Computed values

1. reaction H2* → 2 H* on Ru(0001) precovered with 1.3 PhEt per nm², 1.59 nm² cell, PhEt: ethylbenzene: rev-vdW-DF2 stretched H–H distance of the dissociating bond in the transition state 1.14 Å, rigid-slab imaginary frequency at the first-order saddle point, given as a positive number 699 cm-1, net atomic Bader charges summed over the adsorbate in the transition state -0.14 e, zero-point energy contribution to the forward activation barrier -0.07 eV
2. H2* dissociation to 2 H* on Rh(111) pre-covered with 13.9 H atoms/nm², slab cell with a surface area of 1.01 nm²: rev-vdW-DF2 (remark: the saddle is mainly another motion than the bond's breaking) stretched H–H distance of the dissociating bond in the transition state 0.99 Å, rigid-slab imaginary frequency at the first-order saddle point, given as a positive number 110 cm-1, net atomic Bader charges summed over the adsorbate in the transition state 0.03 e, zero-point energy contribution to the forward activation barrier -0.02 eV